Computed values

elemental antimony (Sb) (Pm$\bar{3}$m) (optimized from Pm-3m input geometry) was studied in r2SCAN+D3(BJ) (remark: doubtful), where its density of states within about 0.4 eV of the Fermi level equals 0.442 states/eV per atom. Within DFT-PBE, TaVO$_{4}$ (Cmmm) (treated as non-magnetic) (remark: doubtful) is found to have a density of states within about 0.4 eV of the Fermi level of 0.884 states/eV per atom. PdIr3GeSi (Pmma) (at 6 GPa) was studied in DFT-PBE, where its density of states within about 0.4 eV of the Fermi level equals 0.544 states/eV per atom. GaB12C2 (R-3m) (-1.2% uniaxial strain along [0001]) was studied in DFT-PBEsol (remark: doubtful: the average over energy may be far from the value at the Fermi level itself, and can even change the other way), where its density of states within about 0.4 eV of the Fermi level equals 0.125 states/eV per atom. VMo2IrO8 (Imm2) (at 10 GPa) was studied in r2SCAN+SOC, where its density of states within about 0.4 eV of the Fermi level equals 0.324 states/eV per atom. ordered NiSe$_{0.5}$Te$_{0.5}$ (P$\bar{4}$m2) was studied in DFT-PBE, where its density of states within about 0.4 eV of the Fermi level equals 0.956 states/eV per atom. HfNb$_{3}$Ge$_{4}$ (Pmmn) was studied in DFT-PBE, where its density of states within about 0.4 eV of the Fermi level equals 0.503 states/eV per atom. Within DFT-PBEsol, GaAlNAs (Cm) (Cm order with 58% unlike pairs) is found to have a density of states within about 0.4 eV of the Fermi level of 0.055 states/eV per atom and an energy relative to the Pm order of -0.892 meV/atom. TaMo$_{3}$S$_{8}$ (P$\bar{6}$m2) ((0001) plane strained biaxially by +3%) was studied in GFN1-xTB (tight binding) (remark: doubtful: it relaxed to a cell whose proportions differ from the given one's by over 8%), where its density of states within about 0.4 eV of the Fermi level equals 0.238 states/eV per atom, its energy relative to the unstrained cell equals 18.12 meV/atom and its mean in-plane stress, positive in tension equals 5.186 GPa. Within DFT-PBEsol, α-pentatantalum trisilicide (+1.6% equibiaxial strain in (001), other strain components zero) is found to have a density of states within about 0.4 eV of the Fermi level of 0.388 states/eV per atom, an energy relative to the unstrained cell of 13.10 meV/atom and a mean in-plane stress, positive in tension of 8.150 GPa. Within DFT-PBE, HfZr$_{5}$N$_{6}$ (P$\bar{6}$m2) ((11$\bar{2}$0) plane strained biaxially by -1.2%) is found to have a density of states within about 0.4 eV of the Fermi level of 0.257 states/eV per atom, an energy relative to the unstrained cell of 6.322 meV/atom and a mean in-plane stress, positive in tension of -6.862 GPa. Within DFT-PBE, ReMoO$_{5}$ (Cc) is found to have a density of states within about 0.4 eV of the Fermi level of 0.367 states/eV per atom.